Simulation summary

Al(CH₂CHCH₂)(N(CH₃)₂)2* on Al-terminated Ni₂Al₃(101̄1) / rev-vdW-DF2 (remark: this method missed its lab check on binding energies) / harmonic free energy of adsorption at 10 Pa (200 °C) -1.68 eV / harmonic free energy of adsorption at 10 Pa (300 °C) -1.31 eV / harmonic free energy of adsorption at 10 Pa (400 °C) -0.95 eV